formula  space group  functional  calculated electronic band gap [eV]
KSbIF3  P-1, no. 2  HSE06  4.14
SnTi4C3  P6_3/mmc, no. 194  HSE06  0.00